Computed values

With rev-vdW-DF2, we obtain for the step in which adsorbed CCHO and adsorbed O react to give adsorbed CCO and adsorbed OH on Mo(321) a C-H distance in the transition state (breaking bond) of 1.56 Å, a H-O distance in the transition state (forming bond) of 1.19 Å, a magnitude of the transition state's imaginary frequency (rigid slab) of 1314 cm-1, a net Bader charge on the adsorbate in the transition state of -2.50 e and a zero-point correction to the forward barrier of -0.15 eV.

With rev-vdW-DF2, we obtain for cyclo[CCH₂CH₂CHCHCH₂CH₂CH]* + O* → cyclo[CCH₂CH₂CHCHCHCH₂CH]* + OH* on Rh(211) (remark: a lower path, on which other bonds change too, may exist) a C-H distance in the transition state (breaking bond) of 1.37 Å, a H-O distance in the transition state (forming bond) of 1.24 Å, a magnitude of the transition state's imaginary frequency (rigid slab) of 1444 cm-1, a net Bader charge on the adsorbate in the transition state of -0.80 e and a zero-point correction to the forward barrier of -0.14 eV.

With rev-vdW-DF2, we obtain for the CH₃CH(a) → CH₃C(a) + H(a) step on the C49-TiSi₂(021) slab terminated by Si (bulk cell with a < c < b) a C-H distance in the transition state (breaking bond) of 1.63 Å, a magnitude of the transition state's imaginary frequency (rigid slab) of 891 cm-1, a net Bader charge on the adsorbate in the transition state of -1.49 e and a zero-point correction to the forward barrier of -0.14 eV.

Calculations on the step in which adsorbed Ir(CH₂CHCHCH₂) and adsorbed O react to give adsorbed Ir(CH₂CHCCH₂) and adsorbed OH on Ir(211) with rev-vdW-DF2 yield a C-H distance in the transition state (breaking bond) of 1.54 Å, a H-O distance in the transition state (forming bond) of 1.09 Å, a magnitude of the transition state's imaginary frequency (rigid slab) of 644 cm-1, a net Bader charge on the adsorbate in the transition state of -0.48 e and a zero-point correction to the forward barrier of -0.12 eV.

With rev-vdW-DF2, we obtain for the elementary step CH₂CHCCH₂O* + * → CHCHCCH₂O* + H* on Ru(10-15) a C-H distance in the transition state (breaking bond) of 1.54 Å, a magnitude of the transition state's imaginary frequency (rigid slab) of 797 cm-1, a net Bader charge on the adsorbate in the transition state of -1.15 e and a zero-point correction to the forward barrier of -0.15 eV.

With rev-vdW-DF2, we obtain for cyclopentadiene dehydrogenation (CpH* → (Cp)* + H*) on Si-terminated CoSi₂(111) a C-H distance in the transition state (breaking bond) of 1.36 Å, a magnitude of the transition state's imaginary frequency (rigid slab) of 791 cm-1, a net Bader charge on the adsorbate in the transition state of -0.34 e and a zero-point correction to the forward barrier of -0.19 eV.

With rev-vdW-DF2, we obtain for the dissociation of adsorbed CH₃CH into adsorbed CH₃C and H on the Ni/Si-terminated NiSi(111) surface a C-H distance in the transition state (breaking bond) of 1.75 Å, a magnitude of the transition state's imaginary frequency (rigid slab) of 1055 cm-1, a net Bader charge on the adsorbate in the transition state of -1.70 e and a zero-point correction to the forward barrier of -0.17 eV.

With rev-vdW-DF2, we obtain for splitting of chemisorbed CH₃CHCHC into adsorbed CH₂CHCHC and a hydrogen adatom on Al-terminated θ-CuAl₂(001) a C-H distance in the transition state (breaking bond) of 2.02 Å, a magnitude of the transition state's imaginary frequency (rigid slab) of 165 cm-1, a net Bader charge on the adsorbate in the transition state of -2.34 e and a zero-point correction to the forward barrier of -0.14 eV.

With rev-vdW-DF2, we obtain for CH₃C(CH₂)NC(CH₃)NCCH₂_ad → CH₂C(CH₂)NC(CH₃)NCCH₂_ad + H_ad on δ-Ni₂Si (100) (Ni-terminated, axes b < a < c) a C-H distance in the transition state (breaking bond) of 1.60 Å, a magnitude of the transition state's imaginary frequency (rigid slab) of 791 cm-1, a net Bader charge on the adsorbate in the transition state of -1.23 e and a zero-point correction to the forward barrier of -0.16 eV.

Calculations on the elementary step CH₃CH(CH₃)NCH* + * → CH₃CH(CH₃)NC* + H* on Ni(111) with rev-vdW-DF2 yield a C-H distance in the transition state (breaking bond) of 1.55 Å, a magnitude of the transition state's imaginary frequency (rigid slab) of 724 cm-1, a net Bader charge on the adsorbate in the transition state of -0.42 e and a zero-point correction to the forward barrier of -0.16 eV.

Calculations on the reaction Ru(acac)2* → Ru(CH3C(O)CC(CH3)O)(acac)* + H* on Ru/Si-terminated CsCl-type RuSi(110) (acac: acetylacetonate) with rev-vdW-DF2 yield a C-H distance in the transition state (breaking bond) of 1.55 Å, a magnitude of the transition state's imaginary frequency (rigid slab) of 813 cm-1, a net Bader charge on the adsorbate in the transition state of -1.23 e and a zero-point correction to the forward barrier of -0.17 eV.

With rev-vdW-DF2, we obtain for C₂H₂(a) → CHC(a) + H(a) on the Al-terminated (110) face of Al₃Ta a C-H distance in the transition state (breaking bond) of 1.62 Å, a magnitude of the transition state's imaginary frequency (rigid slab) of 732 cm-1, a net Bader charge on the adsorbate in the transition state of -2.35 e and a zero-point correction to the forward barrier of -0.18 eV.

Calculations on the reaction CH3C(N)NCHO* + O* → CH3C(N)NCO* + OH* on Cu(111) with rev-vdW-DF2 yield a C-H distance in the transition state (breaking bond) of 1.46 Å, a H-O distance in the transition state (forming bond) of 1.18 Å, a magnitude of the transition state's imaginary frequency (rigid slab) of 1434 cm-1, a net Bader charge on the adsorbate in the transition state of -1.88 e and a zero-point correction to the forward barrier of -0.18 eV.

With rev-vdW-DF2, we obtain for the dissociation of adsorbed CH₃CH into adsorbed CH₂CH and H on the Al/Ni-terminated NiAl(110) surface a C-H distance in the transition state (breaking bond) of 1.56 Å, a magnitude of the transition state's imaginary frequency (rigid slab) of 914 cm-1, a net Bader charge on the adsorbate in the transition state of -0.99 e and a zero-point correction to the forward barrier of -0.13 eV.

Calculations on the dissociation of adsorbed CH₃NH₂ into adsorbed CH₂NH₂ and H on the Al/Rh-terminated RhAl(110) surface with rev-vdW-DF2 yield a C-H distance in the transition state (breaking bond) of 1.51 Å, a magnitude of the transition state's imaginary frequency (rigid slab) of 970 cm-1, a net Bader charge on the adsorbate in the transition state of -0.23 e and a zero-point correction to the forward barrier of -0.17 eV.

Calculations on the elementary step CH₃CH₂CH₂* + * → CH₃CH₂CH* + H* on Co(0001) with rev-vdW-DF2 yield a C-H distance in the transition state (breaking bond) of 1.61 Å, a magnitude of the transition state's imaginary frequency (rigid slab) of 791 cm-1, a net Bader charge on the adsorbate in the transition state of -0.41 e and a zero-point correction to the forward barrier of -0.12 eV.

Calculations on CH₃OH* ⟶ CH₂OH* + H* at the Si-terminated (011) facet of RhSi (MnP structure type, lattice constants b < a < c) with rev-vdW-DF2 yield a C-H distance in the transition state (breaking bond) of 1.60 Å, a magnitude of the transition state's imaginary frequency (rigid slab) of 863 cm-1, a net Bader charge on the adsorbate in the transition state of -0.21 e and a zero-point correction to the forward barrier of -0.17 eV.